Simulation summary

Calculations on a neutral vacant S site (site 2 of 4) in monoclinic KCr5S8 (C2/m, No. 12) (28-atom cell, chemical potentials of the pure elements) with HSE06 hybrid DFT (remark: not the ground state; doubtful: it includes the strain energy of another functional's geometry) yield a ΔEf of 3.7 eV.
With EAM (force field), we obtain for orthorhombic Pt5PdNi6 (Immm, No. 71) a mean atomic volume of 13 Å3/atom.
Calculations on ZrTiNi2Ge2 (R3m) with r2SCAN meta-GGA yield an E_form of -0.8 eV/atom.
Calculations on the (110) surface of Y5PdAl4 (P4/mmm) (10.0 Å film) with r2SCAN meta-GGA yield a mean nearest-neighbour distance of 3.032 Å, a slab thickness between the outermost nuclei of 8.135 Å and a minimum atomic pair distance r_min of 2.813 Å.